Calculated properties

Al7 Nb2 Ni2 Ta1 (space group Cm, No. 8), +3% strain applied along the [010] axis
functional: MS2
electronic DOS in a window of about ±0.4 eV centered on the Fermi energy: 0.607 states/eV per atom

C12H12S4 (space group P2_1/c, No. 14), under an applied pressure of 2 GPa
functional: optB88-vdW
remark: doubtful
CBM effective mass: 8.85 m_0